* Nb$_2$NiPt (No. 10), -0.75% biaxial strain in the (001) plane: CHGNet 0.3.0 (machine-learned potential) volume per atom 15.9 Å^3/atom
* Cd$_2$Be$_4$Se$_3$Te$_3$ (No. 156): MS-B86bl conduction-band effective mass 0.19 mₑ
* CH$_3$BrClF (No. 62): PET-MAD-S 1.6+D3(BJ) (machine-learned potential) volume per atom 14.2 Å^3/atom
* HfZrGe$_2$O$_8$ (No. 111): WC (remark: doubtful) harmonic mean of the directional hole effective masses 1.550 mₑ
* tetragonal perovskite lead titanate, +1.5% shear strain between [110] and [001]: HISS calculated minimum direct energy gap 4.474 eV, harmonic mean of the directional hole effective masses 0.545 mₑ
* LuBiO$_2$ (No. 166), +0.75% uniaxial strain along [0001]: SevenNet-l3i5 (machine-learned potential) strain energy per atom 0.741 meV/atom, uniaxial stress (tension positive) 1.811 GPa
* Au$_2$Sb$_3$ (No. 194), on the lattice of Au2Bi3: PBEsol DOS near E$_F$ (about ±0.2 eV) 0.519 states/eV per atom, elastic stiffness c11 48.01 GPa, elastic stiffness c12 69.77 GPa, elastic stiffness c13 47.55 GPa, elastic stiffness c33 77.20 GPa, elastic stiffness c44 -3.19 GPa
* NaHSe (P21/m): HSE06 elastic Debye temperature θ$_D$ 194.7 K
* KAg2PCl6 (R3), +1% biaxial strain in the (0001) plane: WC conduction-band effective mass 1.32 mₑ
* Mn$_2$CoN (No. 187), on the lattice of Mn2IrN: PBEsol+DMFT calculated electronic band gap 0.00 eV
* Ca$_8$Cu (No. 225): PBEsol polycrystalline longitudinal sound velocity 4.201 km s⁻¹, isotropic aggregate V$_S$ 2.297 km s⁻¹, elastic Debye temperature θ$_D$ 227.5 K
* MgNiSn2O6 (R3), spins alternating (10-11) planes: PBEsol net magnetic moment μ 0.00 μ_B/atom
* Cu$_2$Ga$_3$Sn (No. 65): PBEsol formation enthalpy 0.10 eV/atom
* In2Al2BP5 (Cm), +1.2% biaxial strain in the (010) plane: HSE06 longest B–neighbour distance in the first coordination sphere 2.191 Å, strain perpendicular to the (010) plane -0.725 %
* yttrium(III) selenide (No. 164): MN15-L conduction-band effective mass 0.41 mₑ
* InSbS$_3$ (No. 156), on the lattice of InSbSe3: r2SCAN+SOC calculated electronic band gap 0.85 eV
* LiCa$_4$TaNb$_2$O$_{12}$ (No. 139): HSE06 volume per atom 12.4 Å^3/atom
* BaGe$_3$O$_4$ (No. 190): SCAN calculated electronic band gap 2.47 eV
* CoRu2Ag (P4/mmm): PET-OMat-S (machine-learned potential) (remark: without LO-TO splitting) ω$_{max}$(Γ) 213 cm⁻¹
* CH$_3$Cl$_3$Sn (No. 62): LDA calculated electronic band gap 3.53 eV
* YCrFeCoC (No. 47), -4.5% biaxial strain in the (001) plane, other dimensions held: PBEsol avg. NN distance r$_{NN}$ 2.036 Å, shortest bond length from C to its first coordination sphere 1.856 Å, longest C–neighbour distance in the first coordination sphere 1.985 Å
* VIr$_7$ (No. 187): WC DOS near E$_F$ (about ±0.2 eV) 0.873 states/eV per atom
* manganese(III) chloride (No. 148): HSEsol largest single-site spin moment (m$_{max}$) 3.898 μ_B
* Ag$_2$CoSnS$_4$ (No. 82): PBEsol+DMFT maximum dynamically screened moment of a d shell in the paramagnetic state 2.776 μ_B, maximum instantaneous local moment of a d shell 2.831 μ_B